Formula & Method & Remark & Result \\
\hline
gas-phase reaction RuCl2(CO)3 → RuCl(CO)3 + Cl & CCSD(T)//PBE0-D3(BJ) & not checked against measurements & Δ_rH(298 K) 288.5 kJ/mol \\
gas-phase reaction CH3C(CH2)NC(CH3)NCCH2 → CH3C(CH2)NCCH2 + CH2CNH & rev-vdW-DF2//PBE0-D3(BJ) & not checked against measurements & Δ_rH(298 K) 115.7 kJ/mol \\
gas-phase reaction SiI3OC(CH3)(CHC(CH3)(O)) → CH3C(O)CHCCH2 + SiI3OH & optB88-vdW//PBE0-D3(BJ) & not checked against measurements & Δ_rH(298 K) 135.5 kJ/mol \\
the gas-phase reaction Hf(MeCp)2Me(OMe) + HF → Hf(MeCp)2MeF + MeOH & ωB97M-V//PBE0-D3(BJ) & not checked against measurements & ΔH_rxn at 298 K -50.8 kJ/mol; reaction free energy at 298 K and 1 bar -59 kJ/mol; reaction free energy at 500 K and 1 bar -65 kJ/mol; reaction free energy at 700 K and 1 bar -70 kJ/mol \\